DFT results

Calculations on the band of the antisymmetric Ga-C stretch of CH3 bonded to Ga (one mode per cell) at the reacting site after the step O-SiMe3* + GaMe3 → O-GaMe2* + SiMe4 (earlier: SiMe3(NMe2) binds at O-H and loses NMe2 as HNMe2) on hydroxylated α-cristobalite SiO2(101) (single silanols, 4.9 OH/nm²) (1.6 nm² cell) with GGA-PBEsol (remark: the product may have lower forms) yield a mean length of the stretching bonds of 1.941 Å.

With rev-vdW-DF2, we obtain for the band of the antisymmetric Si-Cl stretch of Cl bonded to Si (2 modes per cell) at the reacting site after the step SiHCl3(g) → SiCl3* + H* (at the two atoms of one dimer (bare Ge and bare Ge)) on adsorbate-free Si(001)-(2x1) (2.4 nm² cell) (remark: the product may have lower forms) a mean length of the stretching bonds of 2.066 Å.

With r2SCAN+rVV10, we obtain for the band of the N-H stretch of hydrogen-bonded NH bonded to two Si (one mode per cell) at the reacting site after the step N-H* + HfI4 → N-HfI3* + HI on β-phase Si3N4 (0001) surface with areal densities of 6.0 NH2/nm² and 6.0 NH/nm² (1.5 nm² cell) (remark: the product may have lower forms) a mean length of the stretching bonds of 1.034 Å, a Cartesian force constant between the bond's two atoms (along the bond) of 32.2 eV/Å² and a hydrogen-bond length from H to N of 1.85 Å.

With rev-vdW-DF2, we obtain for the band of the antisymmetric C-H stretch of CH3 bonded to N (the lower in wavenumber of 2 such; 2 modes per cell) at the reacting site after the step Hf(NMe2)4 → Hf(NMe2)3* + NMe2* on p(2×2) buckled-dimer reconstruction of clean Ge(100) (1.3 nm² cell) (remark: the product may have lower forms) a mean length of the stretching bonds of 1.109 Å.

Calculations on the band of the antisymmetric Ga-N stretch of N bonded to three Ga and Mo (the highest in wavenumber of 3 such; one mode per cell) at the reacting site after the step MoO2Cl2 → MoO2Cl* + Cl* on bare GaN(10-10) (1.0 nm² cell) with r2SCAN+rVV10 (remark: the product may have lower forms) yield a mean length of the stretching bonds of 1.990 Å and a Cartesian force constant between the bond's two atoms (along the bond) of 6.2 eV/Å².

Calculations on the band of the antisymmetric Hf-N stretch of N bonded to two C and Hf (mixed with the rock of CH3 bonded to N; one mode per cell) at the reacting site after the step O-H* + Hf(NMe2)4 → O-Hf(NMe2)3* + HNMe2 on MgO(111) with a bridging OH density of 13.1 nm⁻² (0.9 nm² cell) with GGA-PBEsol (remark: the product may have lower forms) yield a mean length of the stretching bonds of 2.131 Å.

With r2SCAN+rVV10, we obtain for the band of the Ru-O stretch of O bonded to Mo and Ru (mixed with the Mo-Cl stretch of Cl bonded to Mo; one mode per cell) at the reacting site after the step MoO2Cl2 → MoOCl2* + O* on bare Ru(0001) (1.0 nm² cell) (remark: the product may have lower forms) a mean length of the stretching bonds of 2.109 Å, a Cartesian force constant between the bond's two atoms (along the bond) of 5.2 eV/Å² and a share of the named motion in the band of 79 %.

Calculations on the band of the antisymmetric C-H stretch of CH2 bonded to C and Ir (one mode per cell) at the reacting site before the step ZnEt* → Zn* + Et* (earlier: ZnEt2 dissociates at its bond to Et) on bare Ir(111) (1.0 nm² cell) with GGA-PBEsol yield a mean length of the stretching bonds of 1.105 Å.

Calculations on the band of the antisymmetric Mo-O stretch of O bonded to Ga and Mo (mixed with the Ga-O stretch of O bonded to Ga and Mo; one mode per cell) at the reacting site after the step MoO2Cl2 → MoO2Cl* + Cl* on bare β-Ga2O3(010) (1.4 nm² cell) with r2SCAN+rVV10 (remark: other bonds also changed, which the equation doesn't show; the product may have lower forms) yield a mean length of the stretching bonds of 1.812 Å, a Cartesian force constant between the bond's two atoms (along the bond) of 27.1 eV/Å² and a share of the named motion in the band of 78 %.

With rev-vdW-DF2, we obtain for the band of the O-H stretch of hydrogen-bonded OH bonded to Ga and In (one mode per cell) at the reacting site before the step O-H* + AlMe3 → O-AlMe2* + CH4 on a-InGaZnO4 (6.9 OH/nm²) (1.2 nm² cell) (remark: one small patch, and a learned potential made the glass) a mean length of the stretching bonds of 0.995 Å.

With GGA-PBEsol, we obtain for the band of the antisymmetric Cu-N stretch of N bonded to two C and two Cu (mixed with the skeletal bend at N bonded to two C and two Cu; one mode per cell) at the reacting site after the step SiMe3(NMe2) → SiMe3* + NMe2* on bare Cu(110) (1.1 nm² cell) (remark: the product may have lower forms) a mean length of the stretching bonds of 1.962 Å.

With r2SCAN+rVV10, we obtain for the band of the symmetric N-C stretch of CH3 bonded to N (one mode per cell) at the reacting site after the step SiMe3(NMe2) → SiMe3* + NMe2* on clean (-111) surface of ZrO2 in the monoclinic phase (1.3 nm² cell) (remark: the product may have lower forms) a mean length of the stretching bonds of 1.472 Å and a Cartesian force constant between the bond's two atoms (along the bond) of 16.8 eV/Å².

With r2SCAN+rVV10, we obtain for the band of the Mo-O stretch of O bonded to Mo and Pt (one mode per cell) at the reacting site after the step MoO2Cl2 → MoO2Cl* + Cl* on clean Pt(111) (1.1 nm² cell) (remark: the product may have lower forms) a mean length of the stretching bonds of 1.768 Å and a Cartesian force constant between the bond's two atoms (along the bond) of 30.6 eV/Å².

Calculations on the band of the symmetric Si-C stretch of CH3 bonded to Si (one mode per cell) at the reacting site after the step O-H* + SiMe3(NMe2) → O-SiMe3* + HNMe2 on hydroxyl-bearing (111) face of Y2O3 (bixbyite structure) with 3.1 OH per nm² in bridging sites (1.9 nm² cell) with GGA-PBEsol (remark: the product may have lower forms) yield a mean length of the stretching bonds of 1.885 Å.

With rev-vdW-DF2, we obtain for the band of the antisymmetric N-H stretch of NH2 bonded to Mo and N (one mode per cell) at the reacting site after the step N2H4 → NHNH2* + H* (N2H4 dissociates at a bond to H) on clean Mo(110) (1.1 nm² cell) (remark: the product may have lower forms) a mean length of the stretching bonds of 1.031 Å.

Calculations on the band of the symmetric Si-C stretch of CH3 bonded to Si (one mode per cell) at the reacting site after the step O-H* + SiMe3(NMe2) → O-SiMe3* + HNMe2 on saturated GaAs(110) with one Ga–OH bond per topmost Ga and one As–H bond per topmost As (1.4 nm² cell) with GGA-PBEsol (remark: the product may have lower forms) yield a mean length of the stretching bonds of 1.875 Å.

With GGA-PBEsol, we obtain for the band of the Al-O stretch of OH bonded to Al (mixed with the bend of OH bonded to Al; motion of the slab's own bonds; 4 modes per cell) at the reacting site before the step O-H* + HfCl4 → O-HfCl3* + HCl on AlN(10-10), with one OH on each top Al and one H on each top N (0.9 nm² cell) a mean length of the stretching bonds of 1.749 Å.

Calculations on the band of the C-H stretch of CH bonded to two C and W (mixed with the C-H stretch of CH bonded to two C and two W; the 3rd highest in wavenumber of 3 such; one mode per cell) at the reacting site after the step aniline → NHPh* + H* (aniline dissociates at a bond to H) on clean W(110) (1.1 nm² cell) with GGA-PBEsol (remark: the product may have lower forms) yield a mean length of the stretching bonds of 1.108 Å.

With rev-vdW-DF2, we obtain for the band of the antisymmetric Si-C stretch of CH3 bonded to Si (2 modes per cell) at the reacting site after the step C-H* + SiMe3(NMe2) → C-SiMe3* + HNMe2 on H-passivated diamond(111) with a single H on each top-layer C (0.9 nm² cell) (remark: the product may have lower forms) a mean length of the stretching bonds of 1.910 Å.

With rev-vdW-DF2, we obtain for the band of the O-H stretch of hydrogen-bonded OH bonded to two Al (the lower in wavenumber of 2 such; one mode per cell) at the reacting site after the step O-SiMe3* + AlMe3 → O-AlMe2* + SiMe4 (earlier: SiMe3(NMe2) binds at O-H and loses NMe2 as HNMe2) on OH-terminated α-Al2O3(0001) with 15.3 bridging OH nm⁻² (1.4 nm² cell) (remark: the product may have lower forms) a mean length of the stretching bonds of 0.979 Å.

With GGA-PBEsol, we obtain for the band of the antisymmetric C-H stretch of CH3 bonded to N (mixed with the antisymmetric C-H stretch of CH3 bonded to C; the higher in wavenumber of 2 such; one mode per cell) at the reacting site after the step Si-H* + Hf(NEtMe)4 → Si-Hf(NEtMe)3* + HNEtMe on Si0.5Ge0.5(100)-(2×1), with one H on each dimer atom (1.2 nm² cell) (remark: one random arrangement of the alloy; the product may have lower forms) a mean length of the stretching bonds of 1.103 Å.

With r2SCAN+rVV10, we obtain for the band of the O-H stretch of weakly hydrogen-bonded OH bonded to Hf and two La (one mode per cell) at the reacting site before the step O-HfCl3* + H2O → O-HfCl2(OH)* + HCl (earlier: HfCl4 binds at O-H and loses Cl as HCl) on hydroxylated hexagonal La2O3(0001), with 10.0 OH per nm² (1.2 nm² cell) (remark: one of several forms of this termination) a mean length of the stretching bonds of 0.969 Å, a Cartesian force constant between the bond's two atoms (along the bond) of 46.4 eV/Å² and a hydrogen-bond length from H to Cl of 2.63 Å.

With r2SCAN+rVV10, we obtain for the band of the O-H stretch of hydrogen-bonded OH bonded to two Hf (the higher in wavenumber of 2 such; one mode per cell) at the reacting site after the step O-H* + MoF6 → O-MoF5* + HF on hydroxylated monoclinic HfO2(-111) with terminal and bridging OH densities of 2.3 and 2.3 nm⁻² respectively (1.3 nm² cell) (remark: other bonds also changed, which the equation doesn't show; the product may have lower forms) a mean length of the stretching bonds of 0.963 Å, a Cartesian force constant between the bond's two atoms (along the bond) of 47.9 eV/Å² and a hydrogen-bond length from H to O of 1.92 Å.